According to HSE06, BaSrTe2 (R3m) has a calculated band gap of 2.5 eV.
According to optB88-vdW, HfAu5 (P-62m) has a calculated band gap of 0.0 eV.
At the HSE06+D3(BJ) level, trigonal ZrTaS3Te (P3m1) shows a calculated band gap of 0.0 eV.
At the rSCAN level, rhombohedral ordered Ga0.5Al0.5N (R-3m) (at 16 GPa) shows a calculated band gap of 3.4 eV.
According to DD-r²SCANH, triclinic ordered InSe2.5S0.5 (P1) (-1% uniaxial strain along [001]) has a calculated band gap of 1.6 eV.
At the LDA level, CsRb2Au3Sb2 (R-3m) shows a calculated band gap of 0.8 eV.
According to mBEEF, trigonal W2HfO8 (P-3m1) (-0.8% biaxial strain in the (0001) plane) has a calculated band gap of 4.1 eV.
According to HSEsol, monoclinic ZnGe (C2/m) has a calculated band gap of 0.0 eV.
According to SCAN+rVV10, tetragonal Cu4Au (I4/m) has a calculated band gap of 0.0 eV.
At the PBEsol level, TaNbAsSb (Pmm2) shows a calculated band gap of 0.0 eV.
According to MS0, orthorhombic VTiGe (Ima2) has a calculated band gap of 0.0 eV.
At the HSE06 level, cubic GaP2 (Pa-3) shows a calculated band gap of 0.0 eV.